First-principles data

Within transition-state theory on optB88-vdW//r²SCAN+rVV10, H2 adsorbed on a full inhibitor layer of 1,2,4-triazole (bound by triazole → C2H2N3* + ½ H2; 5.6 per nm²) on bare TiN(100) (1.78 nm² cell) (remark: r2SCAN+rVV10 missed its lab check on layers' densities and losses) is found to have a base-10 logarithm of the rate constant for desorption of the intact molecule in s⁻¹ at 150 °C of 12.9, a base-10 logarithm of the rate constant for desorption of the intact molecule in s⁻¹ at 250 °C of 12.9, a base-10 logarithm of the rate constant for desorption of the intact molecule in s⁻¹ at 350 °C of 12.8 and a base-10 logarithm of the rate constant for desorption of the intact molecule in s⁻¹ at 450 °C of 12.8.
The reaction O-H* + LaCp3 → O-La(C5H5)2* + CpH (LaCp3 = tris(cyclopentadienyl)lanthanum) at a full inhibitor layer of aniline (bound by aniline + OH* → C6H6N* + H2O; 4.2 per nm²), less one molecule per cell, on amorphous HfO<sub>2</sub> with 6.7 OH per 100 Å² of surface (1.19 nm² slab cell, gas phase at 10 Pa) was studied in transition-state theory on HSE06-D3(BJ)//r²SCAN+rVV10 (remark: not checked against measurements; a surface atom is drawn up, over an unknown barrier; an unconfirmed saddle; one patch of a glass that a learned potential made; with estimated vibrations), where its log10 of the net rate per site in s⁻¹ at 150 °C, ignoring competing reactions equals -14.9, its log10 of the net rate per site in s⁻¹ at 250 °C, ignoring competing reactions equals -12.4 and its log10 of the net rate per site in s⁻¹ at 350 °C, ignoring competing reactions equals -10.8.
The reaction Ru(EtCp)(dmpd) → C14H19Ru* + H* (by C-H scission; Ru(EtCp)(dmpd) = (2,4-dimethylpentadienyl)(ethylcyclopentadienyl)ruthenium) at a full inhibitor layer of 3-hexyne (bound by hexyne → C6H9* + ½ H2; 2.7 per nm²) on bare copper(111) (supercell area of 1.48 nm²) was studied in rev-vdW-DF2//r²SCAN+rVV10 (remark: not checked against measurements; an unconfirmed saddle; the inhibitors move aside, over an unknown barrier), where its E<sub>TS</sub> − E(separated reactants) equals 1.35 eV, its activation barrier from the adsorbed state equals 1.93 eV and its transition-state destabilization by the inhibitor (positive if raised), inhibited minus uninhibited surface at their respective best sites equals 1.02 eV.
(cyclopentadienyl)tris(dimethylamido)hafnium adsorbed on a full inhibitor layer of (dimethylamino)dimethyl(octyl)silane (bound by SiMe2(nOct)(NMe2) → SiC12H28N* + ½ H2; 1.9 per nm²), less one molecule per cell, on bare ruthenium(0001) (supercell area of 1.57 nm²) was studied in transition-state theory on optB88-vdW//r²SCAN+rVV10 (remark: not checked against measurements; a better pose may have been missed; the inhibitors move aside, over an unknown barrier; the reference layer relaxed to a lower form; with estimated vibrations), where its Arrhenius activation energy E<sub>a</sub>,des for desorption of the intact molecule, T = 250 °C equals 1.36 eV, its base-10 logarithm of the rate constant for desorption of the intact molecule in s⁻¹ at 150 °C equals 2.9, its base-10 logarithm of the rate constant for desorption of the intact molecule in s⁻¹ at 250 °C equals 6.0 and its base-10 logarithm of the rate constant for desorption of the intact molecule in s⁻¹ at 350 °C equals 8.1.